At the BLYP level, CuCrTiSe<sub>4</sub> (No. 46) (remark: doubtful: it includes the strain energy of another functional's geometry) shows a ΔH<sub>f</sub> of -0.74 eV atom⁻¹. According to PBE+U, Bi$_3$AlEu$_3$ (Cmce, orthorhombic) has a ΔH<sub>f</sub> of -0.70 eV atom⁻¹. At the r2SCAN+rVV10 level, Sc<sub>5</sub>Al<sub>2</sub>N<sub>7</sub> (No. 12) (remark: doubtful: it includes the strain energy of another functional's geometry) shows a ΔH<sub>f</sub> of -1.98 eV atom⁻¹. At the SevenNet-l3i5+D3(BJ) (machine-learned potential) level, Ba<sub>2</sub>Zr<sub>2</sub>Ti<sub>3</sub>O<sub>12</sub> (No. 148) shows a ΔH<sub>f</sub> of -3.14 eV atom⁻¹.